{"compound": "monoclinic SnSSe", "space_group": "No. 5", "system": "C2 configuration", "method": "PBEsol", "ΔE relative to the I212121 configuration [meV per atom]": 0.286}